Task: estimate the r2SCAN + a Boltzmann size-effect model result for orthorhombic MoCo2B4 [#71] ((011) top surface, current in that plane and perpendicular to [100], single crystal with fully diffuse surfaces) (remark: not checked against measurements; its bulk resistivity comes from a calculation that missed its lab check).
Answer: electrical resistivity at T = 295 K for a square cross-section interconnect line with 5 nm width 61.6 micro-ohm cm, electrical resistivity at T = 295 K for a square cross-section interconnect line with 10 nm width 38.5 micro-ohm cm and electrical resistivity at T = 295 K for a square cross-section interconnect line with 20 nm width 26.6 micro-ohm cm

Q: What does r2SCAN + a Boltzmann size-effect model give for orthorhombic Ta3B4 [#71] (averaged over orientations, single crystal with fully diffuse surfaces) (remark: not checked against measurements; its bulk resistivity comes from a calculation that missed its lab check)?
A: The electrical resistivity at T = 295 K for a square cross-section interconnect line with 5 nm width is 30.7 micro-ohm cm, the electrical resistivity at T = 295 K for a square cross-section interconnect line with 10 nm width is 20.1 micro-ohm cm, the electrical resistivity at T = 295 K for a square cross-section interconnect line with 20 nm width is 14.7 micro-ohm cm and the electrical resistivity at T = 295 K for a square cross-section interconnect line with 50 nm width is 11.5 micro-ohm cm.

Q: What does r2SCAN + a Boltzmann size-effect model give for tetragonal tungsten monoboride ((101) top surface, current in that plane and perpendicular to [010], single crystal with fully diffuse surfaces) (remark: not checked against measurements; its bulk resistivity comes from a calculation that missed its lab check)?
A: The electrical resistivity at T = 295 K for a square cross-section interconnect line with 5 nm width is 48.0 micro-ohm cm, the electrical resistivity at T = 295 K for a square cross-section interconnect line with 10 nm width is 32.9 micro-ohm cm and the electrical resistivity at T = 295 K for a square cross-section interconnect line with 20 nm width is 25.4 micro-ohm cm.

Q: What does PBEsol + a Boltzmann size-effect model give for hexagonal Laves phase YOs2 ((10-11) top surface, current in that plane and perpendicular to [-12-10], single crystal with fully diffuse surfaces) (remark: not checked against measurements; its bulk resistivity comes from a calculation that missed its lab check; the phonons aren't converged; the lattice has imaginary phonons at 295 K in one or more functionals; the mean free path is too short for Boltzmann transport to be reliable)?
A: The electrical resistivity at T = 295 K for a square cross-section interconnect line with 5 nm width is 70.7 micro-ohm cm, the electrical resistivity at T = 295 K for a square cross-section interconnect line with 10 nm width is 63.1 micro-ohm cm and the electrical resistivity at T = 295 K for a square cross-section interconnect line with 20 nm width is 59.4 micro-ohm cm.

Task: estimate the r2SCAN with spin–orbit coupling + a Boltzmann size-effect model result for rhombohedral Ni2AuSn4 [#166] (averaged over orientations, single crystal with fully diffuse surfaces) (remark: not checked against measurements; its bulk resistivity comes from a calculation that missed its lab check).
Answer: electrical resistivity at T = 295 K for a square cross-section interconnect line with 5 nm width 45.5 micro-ohm cm, electrical resistivity at T = 295 K for a square cross-section interconnect line with 10 nm width 28.6 micro-ohm cm, electrical resistivity at T = 295 K for a square cross-section interconnect line with 20 nm width 20.1 micro-ohm cm and electrical resistivity at T = 295 K for a square cross-section interconnect line with 50 nm width 15.0 micro-ohm cm